First-principles data

Calculations on tetragonal Co4YGdB4 [P4/mmm, tetragonal] with r²SCAN yield a volume per atom of 12 Å³/atom.